Simulation summary

r²SCAN with semicore states predicts that an O atom (bonded to 4 In at 2.09 to 2.25 Å) in amorphous phase of In-Ga-Zn-O with 5:1:3 cation stoichiometry (pristine structure from quench run 1) (remark: such values missed their lab check; a learned potential made the glass) has a ¹⁷O quadrupolar coupling constant C_Q of -1.88 MHz.
rev-vdW-DF2//r²SCAN+rVV10 predicts that the removal of one surface atom as RuCl3(g) on Cl-covered Ru(0001) at a coverage of 5.3 Cl atoms/nm², starting from the clean surface (0.76 nm² slab cell) (remark: not checked against measurements; an upper bound) has an energy required for removal at the least strongly held site found, any ligands being taken from the surface of 9.50 eV.
DFT-r2SCAN predicts that an O vacancy near the interface of HfO2/SiO2 on the (001) surface of Si (0.1 Å into the amorphous SiO2 from interface 2, the first interface of SiO2 with HfO2, at a site bonded to 2 Hf + 1 Si, Fermi level at the VBM of Si, against O2 molecules) (remark: one site in one model; not converged with the cell's size; not checked against measurements) has an E_f (q = +2) of 5.62 eV.
PBEsol (partly with r²SCAN force constants) + T-matrix and Boltzmann transport predicts that the B_As defect in InAs (charge state -2, free-carrier scattering neglected) (remark: the same calculation in r2SCAN missed its lab check on dopants that give free carriers; the defect's scattering is probably a little low; the host's gap nearly or wholly closes in this functional) has a lattice thermal conductivity at 300 K for a defect concentration of 1 × 10¹⁷ cm⁻³ of 20.8 W/mK, a lattice thermal conductivity κ_L (300 K, 1e18 defects/cm³) of 20.7 W/mK, a phononic thermal conductivity at 300 K with 1 × 10¹⁹ defects per cubic centimetre of 19.8 W/mK, a 300 K lattice thermal conductivity at a defect density of 1E20 cm-3 of 15.4 W/mK and a phonon heat conductivity for 1 × 10²¹ defects per cubic centimeter at 300 K of 7.99 W/mK.
transition-state theory on HSE06-D3(BJ)//r²SCAN+rVV10 predicts that MoO2Cl2 adsorbed on a full inhibitor layer of butylphosphonic acid (bound by BuPO3H2 + H* → PC4H10O3* + H2; 5.1 per nm²) on Si(100) (2×1) reconstructed surface with every dimer atom capped by one H (cell footprint 1.18 nm², gas pressure set to 10 Pa) (remark: not checked against measurements; with estimated vibrations) has a log10 of the fractional coverage of physisorbed or chemisorbed intact molecules in equilibrium with the gas at 400 °C, not counting reactions of -9.6.
optB86b-vdW on r²SCAN geometries predicts that the Cu_C defect in NbC [Fm-3m, cubic] (element-rich limits at μ_i = μ_i(pure element) or where a vacancy formation energy reaches zero, other compounds neglected) (remark: not checked against measurements) has a solution energy of Cu under Nb-rich conditions, relative to bulk Cu of 2.33 eV and a solution energy of Cu under C-rich conditions, relative to bulk Cu of 2.46 eV.
RPBE//rev-vdW-DF2 gives the CH3C* → CH3* + C* step on the tetragonal WSi2(112) surface with Si termination (remark: not checked against measurements; the surface itself rearranges) a Δ_rE for separately adsorbed species of 0.28 eV.
r²SCAN ΔSCF predicts that the (B_C–O_i) defect complex in 4H-SiC (4H polytype, charge -1, on the C site with 4 Si at 1.89 Å, atom: Si with 1 B at 1.89 Å and 3 C at 1.90 Å, 1.9 Å from the defect) (remark: such values missed their lab check; the frozen core may make Si's shifts 10 to 20% too large) has a Si 2p BE shift referenced to the same crystallographic site in the pristine host of -1.28 eV, a Si 2p core-level binding energy shift relative to the average over Si sites in the perfect crystal of -1.30 eV, a Si 2p initial-state CLS vs. the equivalent site in defect-free bulk of -1.20 eV and a final-state contribution to the Si 2p core-level shift relative to the same site in the perfect crystal of -0.08 eV.